[DFT (r2SCAN)] zinc-blende SiGe in F-43m, vacancy on the Si sublattice next to P on the Si site, an ordered alloy, net spin 2 μB at charge -1 and 1 μB at charge -2 (remark: the same atoms are lower as another defect; the spin is unsure; this method missed its lab check): ε(−/2−) − Ev = 0.63 eV, Ec − ε(−/2−) = 0.15 eV
[HISS] monoclinic hafnium(IV) oxide, vacancy on the O sublattice next to a vacancy on the O sublattice, on the O site with 4 Hf neighbours at a mean 2.20 Å and the O site with 4 Hf neighbours at a mean 2.20 Å, net spin 0 μB at charge 0 and 1 μB at charge -1, in a metastable form at charge 0 (remark: this method missed its lab check): ε(0/−) − Ev = 5.60 eV, Ec − ε(0/−) = 0.98 eV
[DD-r2SCAN] beta-Si3N4 in P63/m, C on Si's site next to C on Si's site, in its lowest form at each charge (remark: the pair may not be bound; its two charges lie on unlike sites or axes; not checked against measurements): ε(0/2−) − Ev = 3.76 eV, pressure coefficient of the (0/-2) transition level relative to the valence band maximum = 7 meV/GPa, pressure derivative of the (0/-2) level depth below the conduction-band minimum = 7 meV/GPa
[G0W0@r2SCAN + r2SCAN relaxation energies] ScAl7N8 in Cm, Pb on Al's site, an ordered alloy, on the 2a site with 4 N neighbours at a mean 1.91 Å (remark: spin-orbit coupling matters here, and is left out; the host's gap may be too narrow; not converged with the cell's size; not checked against measurements): ε(+/0) − Ev = 3.31 eV, ε(0/−) − Ev = 3.58 eV
[HSE06 + a hydrogenic model with r2SCAN's band mass] MgZn7Se8 in F-43m, Gd on the Mg site, an ordered alloy (remark: the host's gap may be too narrow; this method missed its lab check; 4f levels left out): ε(+/0) − Ev = 2.47 eV, Ec − ε(+/0) = 0.02 eV
[r2SCAN with HSE06 band edges] Ga7AlAs8 in F-43m, Cl on As's site, an ordered alloy, on the 16e site with 4 Ga neighbours at a mean 2.46 Å (remark: spin-orbit coupling matters here, and is left out): ε(2+/0) − Ev = 1.09 eV, Ec − ε(2+/0) = 0.39 eV
[r2SCAN+rVV10 with HSE06 band edges] Mg3CdTe4 in P-43m, Co on Cd's site, an ordered alloy (remark: spin-orbit coupling matters here, and is left out; less sure for a partly filled d or f shell; a charge may not be stable; the host's gap may be too narrow; this method missed its lab check): ε(+/0) − Ev = 0.03 eV, Ec − ε(+/0) = 2.73 eV
[DFT (r2SCAN)] cuprite (red copper oxide), N on the O site, net spin 1 μB at charge 0 and 0 μB at charge -1 (remark: this method missed its lab check): ε(0/−) − Ev = 0.28 eV, Ec − ε(0/−) = 0.51 eV
[DD-r2SCAN] sphalerite (zinc monosulfide), Pb on the Zn site, in its lowest form at each charge (remark: not checked against measurements): ε(2+/+) − Ev = 0.81 eV, pressure coefficient of the (+2/+1) transition level relative to the valence band maximum = -2 meV/GPa, pressure derivative of the (+2/+1) level depth below the conduction-band minimum = 63 meV/GPa
[hybrid DFT (HSE06)] Al8SbAs7 in F-43m, Hf on the Al site, an ordered alloy, on the 16e site with 4 As neighbours at a mean 2.48 Å (remark: spin-orbit coupling matters here, and is left out; less sure for a partly filled d or f shell; this method missed its lab check): ε(+/0) − Ev = 1.41 eV, Ec − ε(+/0) = 0.26 eV
[hybrid DFT (HSE06)] zinc-blende GaP in F-43m, Zn on Ga's site next to a vacancy of P, in its lowest form at each charge (remark: not checked against measurements): ε(2+/0) − Ev = 0.50 eV, pressure coefficient of the (+2/0) transition level relative to the valence band maximum = -82 meV/GPa, pressure derivative of the (+2/0) level depth below the conduction-band minimum = 62 meV/GPa
[hybrid DFT (HSE06)] diamond cubic Si in Fd-3m, Pt on Si's site next to S on Si's site, in its lowest form at each charge (remark: the spin is unsure): ε(+/0) − Ev = 0.70 eV, pressure coefficient of the (+1/0) transition level relative to the valence band maximum = -3 meV/GPa, pressure derivative of the (+1/0) level depth below the conduction-band minimum = -15 meV/GPa
[G0W0@r2SCAN + r2SCAN relaxation energies] Al7BN8 in Cm, Ag on the B site, an ordered alloy (remark: less sure for a partly filled d or f shell; the host's gap may be too narrow; not converged with the cell's size; not checked against measurements): ε(−/2−) − Ev = 2.31 eV
[hybrid DFT (HSE06)] α-Al2O3 in R-3c, Pb on Al's site, net spin 1 μB at charge 0 and 0 μB at charge -1: ε(0/−) − Ev = 4.31 eV, Ec − ε(0/−) = 3.81 eV
[hybrid DFT (HSE06)] rutile titanium(IV) oxide, Mg on the Ti site (remark: the host's gap is unsure): ε(0/2−) − Ev = 0.58 eV
[DD-RSH-CAM] InAl3As4 in P-43m, Ta on In's site, an ordered alloy (remark: spin-orbit coupling matters here, and is left out; less sure for a partly filled d or f shell): ε(2+/+) − Ev = 0.43 eV, Ec − ε(2+/+) = 1.83 eV, ε(+/0) − Ev = 0.95 eV, Ec − ε(+/0) = 1.31 eV
[DFT (r2SCAN)] sinoite (disilicon dinitride oxide), O antisite on the N site, net spin 0 μB at charge +1 and 1 μB at charge 0 (remark: one charge is never the lowest (negative U); this method missed its lab check): ε(+/0) − Ev = 3.92 eV, Ec − ε(+/0) = 1.71 eV
[PBEsol on r2SCAN geometries] an extra Rh atom in amorphous CaMgSi2O6, mean over cells' lowest sites (remark: not checked against measurements; a learned potential made the glass; this method may prefer other sites): ε(2+/+) − Ev = 1.85 eV, ε(+/0) − Ev = 2.21 eV
[r2SCAN with HSE06 band edges] MgZn3Se4 in P-43m, Co on Mg's site, an ordered alloy (remark: not converged with the cell's size; less sure for a partly filled d or f shell; a charge may not be stable; the host's gap may be too narrow; this method missed its lab check): ε(+/0) − Ev = 0.05 eV, Ec − ε(+/0) = 2.59 eV
[DD-RSH-CAM] rhombohedral lanthanum aluminium oxide in R-3c, In on the La site (remark: r2SCAN misplaces the host's 4f levels; the host's gap may be too wide): ε(0/2−) − Ev = 4.25 eV, Ec − ε(0/2−) = 2.17 eV
[DD-r2SCAN] baddeleyite (zirconium(IV) oxide), Sc on the Zr site next to F on the O site, in its lowest form at each charge (remark: not checked against measurements): ε(+/0) − Ev = 0.74 eV, pressure coefficient of the (+1/0) transition level relative to the valence band maximum = 2 meV/GPa, pressure derivative of the (+1/0) level depth below the conduction-band minimum = -1 meV/GPa
[DFT (r2SCAN)] bixbyite In2O3 in Ia-3, N on O's site next to Sn on In's site, in its lowest form at each charge (remark: the pair may not be bound; its two charges lie on unlike sites or axes; not checked against measurements): ε(2+/+) − Ev = 0.25 eV, pressure coefficient of the (+2/+1) transition level relative to the valence band maximum = -10 meV/GPa, pressure derivative of the (+2/+1) level depth below the conduction-band minimum = 44 meV/GPa
[hybrid DFT (HSE06)] 2H-MoSe2 in P63/mmc, interstitial Mn (remark: a lower state may be missing; a less sure level; less sure for a partly filled d or f shell; this method missed its lab check): ε(2+/+) − Ev = 0.90 eV, Ec − ε(2+/+) = 0.51 eV
[DD-RSH-CAM] tetragonal perovskite barium metatitanate, Au in an interstitial position (remark: the perfect host is probably unstable at 0 K; a lower state may be missing; spin-orbit coupling matters here, and is left out; less sure for a partly filled d or f shell; this method missed its lab check): ε(3+/+) − Ev = 2.74 eV, Ec − ε(3+/+) = 1.57 eV
[DFT (r2SCAN)] rutile SnO2 in P42/mnm, Mo on Sn's site, in its lowest form at each charge (remark: not checked against measurements): ε(2+/+) − Ev = 0.60 eV, pressure coefficient of the (+2/+1) transition level relative to the valence band maximum = 1 meV/GPa, pressure derivative of the (+2/+1) level depth below the conduction-band minimum = 53 meV/GPa
[rev-vdW-DF2] an adatom of F on free-standing monolayer SnSe (puckered) (remark: its spin or shape changed in this method; such values missed their lab check): ε(+/−) − Ev = 0.10 eV, Ec − ε(+/−) = 0.91 eV, position of the +1/-1 defect transition level relative to E_vac = -4.43 eV
[hybrid DFT (HSE06)] Al2SbAs in P-4m2, Ca on Al's site, an ordered alloy (remark: spin-orbit coupling matters here, and is left out; not converged with the cell's size; a lower state may be missing; not checked against measurements): ε(0/−) − Ev = 0.38 eV, Ec − ε(0/−) = 0.96 eV
[hybrid DFT (HSE06)] HfZrO4 in Pc, Rh on Hf's site, net spin 1 μB at charge -2 and 0 μB at charge -3, in a metastable form at charge -3: ε(2−/3−) − Ev = 4.61 eV, Ec − ε(2−/3−) = 1.01 eV
[DD-PBE0 on r2SCAN geometries] additional Ir atom in organosilicate glass (SiCOH) containing one CH3 group for every three Si, mean over cells' lowest sites (remark: not checked against measurements; the glass is a bond-switching model; this method may prefer other sites): ε(2+/+) − Ev = 2.76 eV
[hybrid DFT (HSE06)] 4H-carborundum, Mg on the Si site next to Mg on the Si site, on the hexagonal site of Si and the quasi-cubic site of Si, net spin 3 μB at charge -1 and 2 μB at charge -2, in a metastable form at charge -2 (remark: the spin is unsure; the pair isn't bound at some charges): ε(−/2−) − Ev = 1.10 eV, Ec − ε(−/2−) = 2.04 eV
[DD-RSH-CAM] zircon (ZrSiO4), Pd in an interstitial position (remark: a lower state may be missing; less sure for a partly filled d or f shell; the carriers may be the host's own; a charge may not be stable; this method missed its lab check): ε(2−/3−) − Ev = 7.44 eV, Ec − ε(2−/3−) = 0.56 eV
[DFT (r2SCAN)] zinc monoxide, As on the O site, net spin 1 μB at charge 0 and 0 μB at charge -1 (remark: this method missed its lab check): ε(0/−) − Ev = 1.14 eV, Ec − ε(0/−) = 0.12 eV [experiment: ZnO (P63mc): defect level above the valence band = 119 meV, or 0.119 eV (for As, acceptor activation energy), defect level above the valence band = 0.12 eV (for As, acceptor, activation energy)]